Simulation summary

With r2SCAN, we obtain for an O atom (bonded to 2 Ga and 2 Zn; 2.76 Å from the defect) at an O vacancy (charge +2; the missing O was bonded to 2 Ga and 1 Zn; nearest metals Ga at 1.7 Å, Ga at 2.0 Å, Zn at 2.3 Å, Ga at 2.6 Å and Ga at 2.7 Å) in amorphous GaZnO_x (Ga/Zn = 1/1) (remark: such values missed their lab check; a learned potential made the glass) a nuclear quadrupole coupling constant C_Q of ¹⁷O of 2.22 MHz and an EFG asymmetry parameter η of 0.85. With HSE06 on r²SCAN geometries, we obtain for an O atom (bonded to 1 In and 2 Ga; 2.91 Å from the defect) at an O vacancy holding two H (charge 0; as two H on metals; the missing O was bonded to 2 In and 2 Ga; nearest metals Ga at 2.2 Å, In at 2.3 Å, In at 2.4 Å, Ga at 2.5 Å and In at 3.4 Å) in amorphous 2:3:1 indium-gallium-zinc oxide (remark: such values missed their lab check; a learned potential made the glass) a nuclear quadrupole coupling constant C_Q of ¹⁷O of 5.78 MHz. Calculations on the Cu–Zr complex (Cu_i–Zr_Si) in α-quartz SiO2 (charge +1) with r2SCAN (remark: such values missed their lab check) yield an O 1s binding-energy shift from the defect-free crystal in the initial-state approximation (average of 2 atoms 1.5 Å from the defect center) of 1.34 eV, an O 1s binding-energy shift from the defect-free crystal in the initial-state approximation (average of 2 atoms 2.9 Å from the defect center) of 0.55 eV, a Si 2p binding-energy shift from the defect-free crystal in the initial-state approximation (average of 2 atoms 2.9 Å from the defect center) of 0.72 eV, an O 1s binding-energy shift from the defect-free crystal in the initial-state approximation (average of 2 atoms 3.3 Å from the defect center) of 1.62 eV, an O 1s binding-energy shift from the defect-free crystal in the initial-state approximation (average of 2 atoms 3.7 Å from the defect center) of 0.79 eV and a Si 2p binding-energy shift from the defect-free crystal in the initial-state approximation (average of 2 atoms 3.8 Å from the defect center) of 0.50 eV. Calculations on W on Hf's site next to interstitial O in monoclinic HfO2 (P21/c) (charge -1, spin 1/2, about C1 symmetry, nucleus: Hf with 8 O at 2.06 to 2.44 Å, 3.4 Å from the atom with the most spin) with r²SCAN on HSE06 geometries (remark: hardly checked against measurements for such a metal; the isotropic part lacks core polarization) yield an isotropic hyperfine coupling constant of ¹⁷⁷Hf of 26.5 MHz and a dipolar ¹⁷⁷Hf hyperfine coupling constant T (A∥ = a_iso + 2T) of 0.56 MHz. With binary-encounter-Bethe (BEB) theory on G0W0 levels//ωB97X-D3(BJ), we obtain for gaseous Zr(MeCp)2(OMe) (name: methoxobis(methylcyclopentadienyl)zirconium) (remark: not checked against measurements) a σ_ion (total, electron impact, 50 eV) of 39.7 Å², a σ_ion (total, electron impact, 70 eV) of 41.5 Å², a σ_ion (total, electron impact, 100 eV) of 40.0 Å², a σ_ion (total, electron impact, 200 eV) of 31.4 Å², a σ_ion (total, electron impact, 500 eV) of 18.3 Å² and a σ_ion (total, electron impact, 1000 eV) of 11.0 Å². With HSE06-D3(BJ)//r²SCAN+rVV10, we obtain for the reaction Mn* + WF6(g) → [1 W in Mn's place, with 4 F adsorbed]* + MnF2(g) at a top Mn atom (originally bonded to 5 O) on bare MnO(100) (1.35 nm² cell) (remark: not checked against measurements; the new atom lies far from the old one's site) a ΔE_rxn of the conversion of -1.26 eV. With HSE06-D3(BJ)//r²SCAN+rVV10, we obtain for the reaction GeH3SiH3(g) → GeH2SiH3* + H* (dissociative adsorption) at the two atoms of one dimer (bare Ge and bare Ge) on Ge(001)-(2×1) with all other surface sites capped by H (2.56 nm² cell) (remark: r2SCAN+rVV10 missed its lab check on barriers) an activation energy from the adsorbed state of 0.60 eV, an energy of the transition state above the separated reactants of -0.12 eV, a reverse activation barrier Ea(rev) of 2.06 eV and an overall reaction barrier, maximum energy rise from any state to a subsequent state of 0.60 eV. With HSE06, we obtain for substitutional Ga on the Al site near the interface of Al2O3 on Al0.25Ga0.75N(0001) (4.8 Å into the amorphous Al2O3 from interface 1, the Ga face, (0001), of Al0.25Ga0.75N against Al2O3, at a site bonded to 4 O) (remark: one site in one model) a net spin magnetic moment in charge state 0 of 0.00 μB, a distance from the Ga atom to its nearest bonded neighbor, O, in the 0 charge state of 1.812 angstrom and an IAO atomic charge of Ga for the defect in charge state 0 of 1.19 e.